Formula & System & Functional & Remark & Result \\
\hline
reaction Al(EtCp)* → Al* + (EtCp)* on Al-terminated NiAl(100) & - & harmonic transition-state theory on optB88-vdW//rev-vdW-DF2 & the same calculation in rev-vdW-DF2 missed its lab check on barriers; an adsorbate's ring lies on the surface, and has nearly left its metal; the barrier may be far too high, as the path may not begin at the reactant's lowest pose & log10 k$_{f}$(200 °C) in s⁻¹ 8.0; log10 k$_{f}$(300 °C) in s⁻¹ 9.1; log10 k$_{f}$(400 °C) in s⁻¹ 9.9 \\
SiFI3* → SiFI2* + I* on the Si-terminated Mo5Si3(110) surface & - & harmonic transition-state theory on rev-vdW-DF2 & this method missed its lab check on barriers & log10 k$_{f}$(200 °C) in s⁻¹ 10.8; log10 k$_{f}$(300 °C) in s⁻¹ 11.1; log10 k$_{f}$(400 °C) in s⁻¹ 11.3; log10 of the reverse rate coefficient in s⁻¹ per surface site at 300 °C, for unit coverages of the reacting species -7.2; log10 of the reaction probability per gas-surface collision at 300 °C -0.1 \\
the reaction SiHCl3* → SiHCl2* + Cl* on Si-terminated NbSi2(10-12) precovered with 7.8 CH3 per nm² & 1.53 nm² cell & harmonic transition-state theory on r2SCAN+rVV10//rev-vdW-DF2 & the same calculation in rev-vdW-DF2 missed its lab check on clean surfaces' barriers; the surface itself rearranges; the barrier may be too high, as the path starts above the reactants' lowest state; the layer rearranges into a higher form than its reference, and a lower one may exist; may include a further rebuilding of the surface; the barrier may be too low, as DFT didn't follow the whole path & log10 k$_{f}$(200 °C) in s⁻¹ -15.9; log10 k$_{f}$(300 °C) in s⁻¹ -10.9; log10 k$_{f}$(400 °C) in s⁻¹ -7.4; log10 of the reverse rate coefficient in s⁻¹ per surface site at 300 °C, for unit coverages of the reacting species -10.7 \\
the reaction O3* → O2* + O* on Ru(10-15) precovered with 2.2 tmm per nm² & 1.35 nm² cell, tmm: trimethylenemethane & harmonic transition-state theory on rev-vdW-DF2 & this method missed its lab check on clean surfaces' barriers; an adsorbed state may be short-lived; it may split as it lands; the layer has a lower arrangement that the search missed; the layer rearranges into a higher form than its reference, and a lower one may exist; the search may have missed a lower arrangement of the layer; the barrier may be far too high, as the top wasn't joined to the reactant; no saddle, as the path falls straight to the products; further bonds break past the saddle & log10 k$_{f}$(200 °C) in s⁻¹ 6.1; log10 k$_{f}$(300 °C) in s⁻¹ 7.3; log10 k$_{f}$(400 °C) in s⁻¹ 8.1 \\
cyclo[CH(SiI$_{3}$)CHCHCHCH]* + * → cyclo[CH(SiI$_{2}$)CHCHCHCH]* + I* on Si/Ti-terminated TiSi$_{2}$(131) in the C54 structure, Miller indices referred to axes with a < b < c & - & harmonic transition-state theory on rev-vdW-DF2 & this method missed its lab check on barriers; close to its periodic image, so may depend on the cell's size; it probably has a faster way to split & log10 k$_{f}$(200 °C) in s⁻¹ 11.3; log10 k$_{f}$(300 °C) in s⁻¹ 11.4; log10 k$_{f}$(400 °C) in s⁻¹ 11.5; log10 of the reverse rate coefficient in s⁻¹ per surface site at 300 °C, for unit coverages of the reacting species -7.6; log10 of the reaction probability per gas-surface collision at 300 °C 0.0 \\
reaction Ir(EtCp)(cod)* → Ir(cod)* + (EtCp)* on Ir(211) precovered with 7.7 NH per nm² & 1.82 nm² cell, cod: 1,5-cyclooctadiene & harmonic transition-state theory on optB88-vdW//rev-vdW-DF2 & the same calculation in rev-vdW-DF2 missed its lab check on clean surfaces' barriers; an adsorbed state may be short-lived; the saddle has no imaginary mode on a rigid slab; DFT didn't follow the whole path; may be too fast, as any rise to the separated fragments isn't counted & log10 k$_{f}$(200 °C) in s⁻¹ 1.4; log10 k$_{f}$(300 °C) in s⁻¹ 3.4; log10 k$_{f}$(400 °C) in s⁻¹ 4.9 \\
the reaction Ir(cyclo[CCHCHCHCH])(C2H4)2* → Ir(C2H4)2* + cyclo[CCHCHCHCH]* on Si-terminated IrSi(011) (axes b < a < c) & - & harmonic transition-state theory on r2SCAN+rVV10//rev-vdW-DF2 & the same calculation in rev-vdW-DF2 missed its lab check on barriers; an adsorbate's ring lies on the surface, and has nearly left its metal & log10 k$_{f}$(200 °C) in s⁻¹ 3.6; log10 k$_{f}$(300 °C) in s⁻¹ 5.3; log10 k$_{f}$(400 °C) in s⁻¹ 6.5 \\
SiF$_{3}$CH$_{3}$* → CH$_{3}$* + SiF$_{3}$* on the Si-terminated ZrSi$_{2}$(021) surface (c < a < b) & - & harmonic transition-state theory on r2SCAN+rVV10//rev-vdW-DF2 & the same calculation in rev-vdW-DF2 missed its lab check on barriers & log10 k$_{f}$(200 °C) in s⁻¹ -4.0; log10 k$_{f}$(300 °C) in s⁻¹ -1.3; log10 k$_{f}$(400 °C) in s⁻¹ 0.5; log10 of the reverse rate coefficient in s⁻¹ per surface site at 300 °C, for unit coverages of the reacting species -9.9; log10 of the reaction probability per gas-surface collision at 300 °C -14.3 \\